{"formula": "TiTaGe", "sg": "P31m", "xc": "DFT (PBEsol)", "density of states within about 0.4 eV of the Fermi level [states/eV per atom]": 0.785}